DFT results

| crystal | space group | case | measured | functional | remark | result |
|---|---|---|---|---|---|---|
| TaSi₆C₃Ge₄ | No. 160 | - | - | PET-MAD-S 1.6 (machine-learned potential) | - | VRH shear modulus G 56.45 GPa; Hill-averaged Young's modulus 145.4 GPa; C11 177.9 GPa; C12 61.82 GPa; C13 76.83 GPa; C33 262.9 GPa |
| AgIn₅ | No. 65 | +0.8% biaxial strain in the (100) plane | - | PBEsol | - | average volume per atom 23.7 A^3/atom |
| La6GePb2 | Amm2 | - | - | r2SCAN | - | mean density of states in a window of roughly ±0.2 eV centred on E_F 0.799 states/eV per atom |
| MgPbZn2Te4 | Amm2 | - | - | PBEsol | doubtful: the gap is so narrow that the bands may be inverted | hole effective mass m_h* harmonically averaged over directions 0.427 mₑ |
| Ru3Pd3Al5Sn | Cmm2 | -1% biaxial strain in the (001) plane | - | PBEsol+DMFT | - | largest persistent d-electron local moment in the paramagnet 0.032 Bohr magnetons; max. instantaneous d moment 1.366 Bohr magnetons; quasiparticle mass renormalization 1.051 |
| PtAu | No. 65 | - | Au0.5Pt0.5 (alloy): band gap = 0 eV (metallic, no gap) | mBEEF | - | theoretical bandgap 0.00 eV |
| CrWN₂ | No. 25 | +1.6% biaxial strain in the (001) plane | - | PBEsol | - | average volume per atom 9.3 A^3/atom |
| Ti₂Co₃Al | No. 123 | -2.25% biaxial strain in the (001) plane | - | MACE-MPA-0 (machine-learned potential) | - | strain energy per atom 8.135 meV per atom; average in-plane stress (tensile positive) -4.145 GPa |